Calculated properties

Q: What does r²SCAN+rVV10 give for a shorted capacitor of polar (Pca21) Hf0.5Zr0.5O2 (001) on Ti-ended TiN(111) and under Mo(110) (8 cation planes thick, ordered alloy, rock-salt TiN and bcc Mo strained to fit the film, abrupt single-domain model, polarization counted from cubic fluorite, polarized away from the top interface, at the interface that the polarization points away from) (remark: not checked against measurements; the film became distorted at an interface)?
A: The area-normalised count of contacts from film oxygen to electrode molybdenum is 18.9 per nm², the closest O(film)···Mo(electrode) contact is 2.08 Å, the interatomic distance averaged over O(film)···Mo(electrode) contacts is 2.19 Å, the area-normalised count of contacts from film zirconium to electrode molybdenum is 13.9 per nm², the closest Zr(film)···Mo(electrode) contact is 2.93 Å and the interatomic distance averaged over Zr(film)···Mo(electrode) contacts is 3.37 Å.

Q: What does r²SCAN+rVV10 give for nitrogen- and chlorine-codoped monoclinic ZrO2, space group P21/c, with N on 3.12% and Cl on 3.12% of anion sites (fully relaxed Zr32O60N2Cl2 supercell)?
A: The ρ is 5.801 g/cm^3 and the effective IR-active phonon frequency is 341 cm^-1.

Q: What does transition-state theory on r²SCAN+rVV10 give for the reaction Si-O + HBr → Si-Br + H-O of one molecule with one Si-O bond in FSG (SiOF) with 7 at.% F (modeled as Si36F8O68) (at one 1.59 Å bond picked as typical, with the attacked Si bonded to 1 F and 3 O, and the leaving O to 2 Si at an angle of 153° to the bond) (remark: not checked against measurements; the glass is a bond-switching model; may be several orders of magnitude too high; the attacked bond doesn't fully break; no tunnelling or back reaction)?
A: The log10 of the rate constant in s⁻¹ from the pre-reaction complex at 25 °C is -21.3 and the log₁₀ k_eff (effective rate per bond in s⁻¹, equilibrium with 1 bar gas, 25 °C) is -25.0.

Q: What does DFT (LDA) give for (Zn, Ti) co-doped layered hexagonal AlN with 16.7% Zn and 16.7% Ti on the cation sites, layers held flat (in-plane lattice fixed to that of wurtzite (0001) at -3% biaxial strain, one Al32Zn8Ti8N48 special quasirandom structure) (remark: not checked against measurements)?
A: The a-axis length is 3.048 Å and the c lattice parameter is 4.672 Å.

Q: What does DFT (r2SCAN) give for an O atom (bonded to 3 In and 1 Zn; 3.04 Å from the defect) at an O vacancy with one H 2.4 Å away (charge -1; as H on metal; the missing O was bonded to 2 In, 1 Ga and 1 Zn; the metals nearest to the vacant site are In at 1.5 Å, In at 1.8 Å, Zn at 2.6 Å, Ga at 2.9 Å and Zn at 3.7 Å) in amorphous mixed oxide of indium, gallium and zinc in the atomic proportions 5:1:3 (remark: not checked against measurements; a learned potential made the glass; it may ionize in a larger cell; metals trap two of the electrons, and in HSE06 such forms are almost never as stable as charge +1; without the cell's charged background, about 0.2 eV higher per unit of positive charge; with the core hole its sign may differ)?
A: The initial-state contribution to the O 1s binding energy shift from the average over O atoms in the defect-free film is -0.14 eV and the O 1s binding energy shift in the initial-state approximation, relative to the same atom without the defect is -0.23 eV.

Q: What does HSE06 on r²SCAN+rVV10 geometries give for tetragonal (P42/nmc) ZrO2 with Sr on 6.25% of the cation sites and compensating vacancies on 3.12% of the O sites (clamped to the polar phase's (001) plane at 0% biaxial strain, in its own lowest orientation, one quasi-random Zr30Sr2O62 cell) (remark: the same calculation in r2SCAN+rVV10 missed its lab check; the tetragonal cell is distorted, and is tetragonal only on average)?
A: The ΔE relative to the polar Pca2_1 film is -0.8 meV per formula unit.

Task: estimate the RPBE result for a single N adatom on the Re(0001) surface (remark: the same calculation in r2SCAN+rVV10 missed its lab check on barriers).
Answer: hopping barrier along the easiest diffusion direction 0.548 eV

Task: estimate the RPBE ΔSCF on r²SCAN+rVV10 geometries result for a Cl atom (bonded to W) of intact adsorbed WCl5 on clean Al(111) (adsorbate coverage of 0.91 per nm²) (remark: its lab check passed, but had no case like this; may be in another magnetic state; a charge-transfer final state, so the main line may lie higher).
Answer: Cl 2p3/2 binding energy (referenced to the Fermi level, calibrated to one measured line) 197.29 eV

Q: What does LAK on r²SCAN geometries give for an O atom (bonded to 1 In and 2 Ga at 1.88 to 2.11 Å) in amorphous InGaO_x (In/Ga = 2/1) (pristine structure from quench run 6) (remark: such values missed their lab check; a learned potential made the glass)?
A: The ¹⁷O quadrupole coupling constant (C_Q) is 4.91 MHz.

Task: estimate the r²SCAN+rVV10 result for zincblende GaN with 16.7% Cr cation substitution (stress-free, Ga40Cr8N48 SQS supercell, one configuration).
Answer: average volume per cation 22.70 Å3 and net spin magnetization per simulation cell (FM initial moments) 24 μ_B

Q: What does B3LYP-D4/C-PCM with 12 explicit outer waters give for [B(H3SiO4)2(OH)] in water (trigonal planar, singlet, ligand bound by 2 O, protonated at O ×6; ligand, in any protonation state: silicate)?
A: The average B–O(ligand) bond length is 1.370 Å, the mean bond length ⟨B–OH⟩ is 1.365 Å, the number of solute–outer water hydrogen bonds with the solute as donor is 6 and the no. of H-bonds accepted from outer H₂O is 5.

Q: What does DFT (r2SCAN) give for BaF2 (barium fluoride) in Fm-3m (CaF2 prototype, tensile axis ∥ [100], all other σij = 0) (remark: past the first instability in r2SCAN)?
A: The bond length d of the most stretched F–F pair at a tensile strain of 17.5% is 3.639 Å, the bond length d of the most stretched F–F pair at a tensile strain of 20% is 3.717 Å, the bond length d of the most stretched F–F pair at a tensile strain of 22.5% is 3.794 Å, the bond length d of the most stretched F–F pair at a tensile strain of 25% is 3.872 Å, the bond length d of the most stretched F–F pair at a tensile strain of 27.5% is 3.949 Å and the bond length d of the most stretched F–F pair at a tensile strain of 30% is 4.026 Å.

Q: What does DFT (r2SCAN) give for GaAlAs2 (P-4m2) with Mg on 6.25% of the Ga sites (6.8×10²⁰ cm⁻³) (ordered alloy, periodic array of neutral dopants, at the undoped r2SCAN lattice, no spin-orbit coupling) (remark: not checked against measurements)?
A: The energy of the VBM above the Fermi level for the undoped host at the same hole concentration, assuming rigid bands is 0.186 eV and the rigid-band DOS at EF of the host at the same p-type carrier concentration is 5.9e+21 per eV per cm³.

Q: What does transition-state theory with Eckart tunneling on PW6B95-D3(BJ)//ωB97X-D3(BJ) give for the gas-phase abstraction Rh(EtCp)(cod) + CH3 → Rh(cyclo[C(CH2CH2)CHCHCHCH])(cod) + CH4 (cod: 1,5-cyclooctadiene) (remark: not checked against measurements)?
A: The base-10 logarithm of the limiting high-pressure rate constant k∞ in cm³ molecule⁻¹ s⁻¹ at 100 °C is -19.0, the base-10 logarithm of the limiting high-pressure rate constant k∞ in cm³ molecule⁻¹ s⁻¹ at 200 °C is -18.1, the base-10 logarithm of the limiting high-pressure rate constant k∞ in cm³ molecule⁻¹ s⁻¹ at 300 °C is -17.3 and the base-10 logarithm of the limiting high-pressure rate constant k∞ in cm³ molecule⁻¹ s⁻¹ at 400 °C is -16.7.

Task: estimate the LAK on r²SCAN geometries result for an O atom (bonded to 2 In and 2 Zn at 1.96 to 2.24 Å) in amorphous InZnO_x (In/Zn = 1/2) (pristine structure from quench run 5) (remark: such values missed their lab check; a learned potential made the glass).
Answer: ¹⁷O quadrupole coupling constant (C_Q) -1.62 MHz

Q: What does PBEsol ΔSCF on r²SCAN+rVV10 geometries give for an O atom (in C4H10AlO; bonded to C and Al, and to Hf of the surface) of reacted AlMe2(OiPr) (split into C4H10AlO (on Hf and O) and CH3 (on Hf)) on clean (001) face of HfO2 in the monoclinic phase (adsorbate coverage of 0.95 per nm²) (remark: its lab check passed, but had no case like this; the surface is metastable, as it has a lower form; other products may be lower)?
A: The O 1s core-level binding energy (CLBE, from the surface's pre-adsorption vacuum level, aligned to one measured peak) is 537.51 eV and the O 1s binding energy shift relative to the substrate peak is 1.33 eV.

Q: What does rev-vdW-DF2 give for SiH3N(CH3)2_ad → N(CH3)2_ad + SiH3_ad on Mo-precovered Mo3Si(110) (Si-term., 17.7 Mo_ad/nm²) (supercell area of 1.35 nm²) (remark: further bonds break past the saddle)?
A: The TS N···Si distance (bond cleavage) is 2.43 Å, the magnitude of the TS imaginary frequency with the slab atoms held fixed is 191 cm^-1, the net charge on the adsorbate at the saddle point (Bader partitioning) is -0.96 e and the ZPE(TS) − ZPE(reactant state) is -0.09 eV.

Task: estimate the LAK on r²SCAN geometries result for an O atom (bonded to 2 Ga and 1 Zn at 1.85 to 1.89 Å) in amorphous Ga-Zn oxide (Ga:Zn = 1:1) (defect-free, quenched sample 3) (remark: such values missed their lab check; a learned potential made the glass).
Answer: ¹⁷O quadrupole coupling constant (C_Q) 5.41 MHz

Task: estimate the G0W0@ωB97X-D3(BJ)//ωB97X-D3(BJ) result for gaseous ZnMe(tBu) (name: (tert-butyl)(methyl)zinc) (remark: not checked against measurements).
Answer: EB of occupied level 14 (numbered from the HOMO, degenerate levels grouped) 24.8 eV

Task: estimate the r²SCAN+rVV10//rev-vdW-DF2 result for the reaction SiH2Cl2* → SiH2Cl* + Cl* on Ru/Si-terminated CsCl-type RuSi(110) precovered with 2.1 tmm per nm² (0.97 nm² cell, tmm: trimethylenemethane) (remark: the same calculation in rev-vdW-DF2 missed its lab check on clean surfaces' barriers; the surface itself rearranges; the layer rearranges into a higher form than its reference, and a lower one may exist; an adsorbed state may be short-lived; it may split as it lands; the barrier may be far too high, as the path may not begin at the reactant's lowest pose).
Answer: barrier height from the adsorbed reactant to the transition state 0.61 eV

Q: What does harmonic transition-state theory on rev-vdW-DF2 give for the reaction Ru(Me-amd)2(CO)2* → Ru(CH3NC(CH3)NCH2)(Me-amd)(CO)2* + H* on Ru(0001) precovered with 13.2 Al per nm² (1.59 nm² cell, Me-amd: N,N'-dimethylacetamidinate) (remark: this method missed its lab check on clean surfaces' barriers; the barrier may be too high, as the path starts above the reactants' lowest state; the surface itself rearranges; the layer rearranges into a higher form than its reference, and a lower one may exist; the search may have missed a lower arrangement of the layer; may be too fast, as any rise to the separated fragments isn't counted)?
A: The log10 of the forward rate constant in s⁻¹ at 200 °C is -7.8, the log10 of the forward rate constant in s⁻¹ at 300 °C is -4.3, the log10 of the forward rate constant in s⁻¹ at 400 °C is -1.8 and the reactive sticking coefficient at 300 °C (log10) is -10.6.

Q: What does DFT (r2SCAN) give for β-phase Ga2O3 (C2/m) at a doping level of 3.2×10²¹ cm⁻³ (Re substituting for 8.33% of the Ga atoms) (periodically repeated neutral dopants, site with 6 O neighbors, r2SCAN lattice constants of the pristine host, no SOC) (remark: the same calculation in HSE06 missed its lab check; dopant states pin the Fermi level, so the carrier count is an estimate)?
A: The calculated Eg(doped) − Eg(undoped), taken between host-like band edges is 0.266 eV.

Task: estimate the PBEsol ΔSCF on r²SCAN+rVV10 geometries result for an As atom (bonded to 3 H, and to Ga of the surface) of intact adsorbed AsH3 on clean In0.5Ga0.5As(110) (adsorbate coverage of 0.69 per nm²) (remark: not checked against measurements; the alloy is an ordered stand-in).
Answer: EB(As 3d5/2) − EB(As 3d5/2 of As bonded to 3 H in gas-phase AsH3) -1.08 eV

Q: What does HISS give for the As-Si pair (As_{Si}–Si_{i}) in diamond cubic silicon in Fd-3m (net magnetization 0 μB (q = +1), 1 μB (q = 0)) (remark: it has rearranged away from the named sites; the carrier moves to other atoms on the way, and a lower barrier may exist; one vibration describes it poorly; such barriers missed their lab check, and real ones can be far lower)?
A: The Marcus activation energy for electron capture by the defect in charge state +1 is 0.23 eV.